We ran r2SCAN + dilute-defect thermodynamics on tetragonal dihafnium silicide (Hf₂Si) (space group I4/mcm) (0.2 at.% excess Hf) (remark: this method missed its lab check on diffusion in compounds; a lower path may exist) and found that its effective activation energy for Si-vacancy-mediated diffusion in the basal plane at 300 °C (formation + migration) is 6.83 eV, its E_a = E_f + E_m for diffusion in the ab plane mediated by Hf antisite-vacancy pairs at 300 °C, effective value is 5.93 eV, its E_a = E_f + E_m for diffusion in the ab plane mediated by Si antisite-vacancy pairs at 300 °C, effective value is 13.27 eV, its Q_2V,eff (⟂ c, 300 °C), E_f,2V + E_m,2V is 6.75 eV, its effective activation energy for Hf interstitial-mediated diffusion in the basal plane at 300 °C (formation + migration) is 6.72 eV and its effective activation energy for Si interstitial-mediated diffusion in the basal plane at 300 °C (formation + migration) is 8.61 eV.
We ran RPBE + dilute-defect thermodynamics on orthorhombic lutetium monosilicide (LuSi) (space group Cmcm) (0.2 at.% excess Si) (remark: the same calculation in r2SCAN missed its lab check on diffusion in compounds; a lower path may exist) and found that its E_a,eff(V_Si, ∥b, 300 °C), formation + migration is 7.02 eV, its effective activation energy for diffusion along b via the Lu antisite-vacancy pair at 300 °C (formation + migration) is 12.16 eV, its effective activation energy for diffusion along b via the Si antisite-vacancy pair at 300 °C (formation + migration) is 2.28 eV and its effective E_a of diffusion by the divacancy mechanism at 300 °C, b direction, sum of formation and migration energies is 4.91 eV.